Computed values

Mg4 N8 Si3 Sn1 (P3m1, #156) by DFT-PBEsol (remark: doubtful) -> static dielectric constant 10.6
Bi1 Na3 Se4 (I-43m, #217), neutral Bi vacancy defect, 32-atom supercell, referenced to the pure elements by DFT-r2SCAN -> formation energy 0.77 eV
Al5 As10 Ga2 In3 (Pm, #6) by PET-OMAD-S+D3(BJ) (machine-learned potential) -> volume 23.6 Å³/atom
Ag1 Au1 Pb8 (C222, #21) by DFT-PBEsol -> density of states within about 0.4 eV of the Fermi level 0.478 states/eV per atom